First-principles data

crystal & system & theory & remark & binding energy to the surface (negative if bound) [eV] \\
\hline
EtCOOH adsorbed on amorphous SiO2 with 4.1 Si-CH3 per nm² & intact molecule, surface coverage 0.69 nm^-2 & RPBE-D3//r2SCAN+rVV10 & not checked against measurements; one small patch, and a learned potential made the glass; at best metastable, as a reacted form is lower in r2SCAN+rVV10 & -0.50 \\
W(CO)6 adsorbed on chlorinated monoclinic HfO2(-111), with 2.3 terminal Cl and 6.9 bridging Cl per nm² & coverage 0.76 per nm², intact & HSE06-D3//r2SCAN+rVV10 & not checked against measurements & -0.63 \\
SiHMe3 adsorbed on amorphous Al2O3 with 7.2 OH per nm² & intact molecule, surface coverage 0.90 nm^-2 & r2SCAN+rVV10 & not checked against measurements; one small patch, and a learned potential made the glass; the surface is metastable, as it has a lower form & -0.59 \\
ClF₃ adsorption on Si(100)-2×1 with a single Cl on each atom of every dimer & intact molecule, surface coverage 0.85 nm^-2 & HSE06-D3//r2SCAN+rVV10 & not checked against measurements; at best metastable, as a reacted form is lower in r2SCAN+rVV10 & -0.18 \\